Calculated properties

formula  symmetry  case  theory  remark  result
rhombohedral Ba2LaO6Ta  R-3  -  vdW-DF-C09  -  volume 16.0 Å³/atom
tetragonal Co3Pu4Y  I4/mcm  -  AM05  doubtful  net moment 2.46 μB/atom
triclinic Br6CsGa  P1  -  SCAN  doubtful  hole mass (harmonic mean over directions) 1.983 m_e
CaZrNb2O8  I-4m2  +3% shear strain between [110] and [001]  PET-OMAD-S (machine-learned potential)  -  energy relative to the unstrained cell 0.680 meV/atom; shear stress 0.593 GPa
orthorhombic Au2CdGeS4  Pmn21  -  DFT (r2SCAN)  doubtful  hole mass (harmonic mean over directions) 0.788 m_e
Nb7Ge  I4/mmm  -  DFT-PBEsol  -  energy of formation -0.08 eV/atom
rhombohedral CoNiSi3V  R3m  -  hybrid DFT (HSE06)  -  onset of strong absorption (10 per μm) 1.551 eV; reflectance at 589 nm 52.83 %; refractive index at 589 nm 4.765; extinction coefficient at 589 nm 2.678; refractive index at 193 nm 1.998; extinction coefficient at 193 nm 2.632
orthorhombic Au3Cu3Ga2  Pmmm  -  PET-OMat-S (machine-learned potential)  -  bulk modulus 119 GPa
trigonal ordered Hg0.75Zn0.25S0.5Te0.5  P3m1  -2.4% equibiaxial strain in (0001)  OFR2  -  volume 27.6 Å³/atom
tetragonal At2Zn  I-42d  -  HISS  -  theoretical band gap 3.13 eV
monoclinic MnS4Sn  P2/m  ferromagnetic configuration  rev-vdW-DF2  -  net moment 0.47 μB/atom
tetragonal Cl4GeLi2  I4/mmm  -  BEEF-vdW  -  lowest optical phonon at the zone centre (negative if imaginary) -234.0 cm⁻¹
monoclinic MnSe3V  P21/m  +0.75% equibiaxial strain in (001)  hybrid DFT (HSE06)  -  net moment 0.00 μB/atom
rhombohedral P3Se4  R-3m  -  r²SCAN+rVV10  -  density 4.746 g/cm³; mean distance to the nearest neighbour 2.565 Å; lattice constant a 3.726 Å; lattice constant c 35.70 Å; mean distance from the P site to its 6 nearest neighbours 2.620 Å
1T-hafnium(IV) selenide  P-3m1  -  vdW-DF2  -  mean electron mass 0.57 m_e
rhombohedral GaIrMnRu  R3m  -  DFT-PBEsol  -  density of states within about 0.4 eV of the Fermi level 0.592 states/eV per atom; largest spin moment on one atom 3.051 μB